Calculated properties

crystal & space group & functional & remark & mixing enthalpy with respect to P21/m LuHOSe and P21/m ScHOSe [meV atom⁻¹] \\
\hline
H2 Lu1 O2 Sc1 Se2 & No. 6 & AM05 & doubtful: it includes the strain energy of another functional's geometry & 5.649 \\